Computed values

| formula | space group | functional | result |
|---|---|---|---|
| tetragonal MnGe2Te2F2 | P-4m2, #115 | r2SCAN + SOC | orbital moments (spins along c, Mn) 0.021 μB; orbital moments (spins along a, Mn) 0.035 μB |
| hexagonal Co7Rh | P-6m2, #187 | r2SCAN + SOC | orbital moments (spins along c, Rh) 0.052 μB; orbital moments (spins along a, Rh) 0.050 μB |
| tetragonal MnCo2Al3 | P4/mmm, #123 | r2SCAN + SOC | orbital moments (spins along c, Mn) 0.025 μB; orbital moments (spins along c, Co) 0.019 μB; orbital moments (spins along a, Mn) 0.015 μB; orbital moments (spins along a, Co) 0.026 μB |
| orthorhombic V6FeAl | Amm2, #38 | r2SCAN + SOC | orbital moments (spins along b, Fe) 0.033 μB; orbital moments (spins along a, Fe) 0.035 μB |
| monoclinic NbCoPt6 | C2/m, #12 | r2SCAN + SOC | orbital moments (spins along [1 0 −0.82], Nb) -0.010 μB; orbital moments (spins along [1 0 −0.82], Co) 0.082 μB; orbital moments (spins along b, Nb) -0.010 μB; orbital moments (spins along b, Co) 0.072 μB |
| orthorhombic VNi6Rh | Amm2, #38 | r2SCAN + SOC | orbital moments (spins along b, Rh) 0.029 μB; orbital moments (spins along c, V) -0.008 μB; orbital moments (spins along c, Rh) 0.026 μB |
| tetragonal YMn4Al8 | I4/mmm, #139 | r2SCAN + SOC | orbital moments (spins along c, Mn) 0.021 μB; orbital moments (spins along a, Mn) 0.015 μB |
| monoclinic Fe2CoPt8 | C2/m, #12 | r2SCAN + SOC | orbital moments (spins along [0.37 0 1], Fe) 0.082 μB; orbital moments (spins along [0.37 0 1], Co) 0.051 μB; orbital moments (spins along b, Fe) 0.070 μB; orbital moments (spins along b, Co) 0.083 μB |
| monoclinic Cr2Ni3Rh4 | C2/m, #12 | r2SCAN + SOC | orbital moments (spins along [0.19 0 1], Cr) 0.011 μB; orbital moments (spins along b, Cr) 0.009 μB |
| tetragonal Fr2MnCl4 | I4/mmm, #139 | r2SCAN + SOC | orbital moments (spins along c, Mn) 0.005 μB; orbital moments (spins along [110], Mn) 0.005 μB |
| rhombohedral CrSiSe3 | R-3, #148 | r2SCAN + SOC | orbital moments (spins along c, Cr) -0.006 μB; orbital moments (spins along a, Cr) 0.007 μB |
| FeCoNiIr | Pmmm | r2SCAN + SOC | orbital moments (spins along c, Ni) 0.031 μB; orbital moments (spins along c, Ir) 0.080 μB |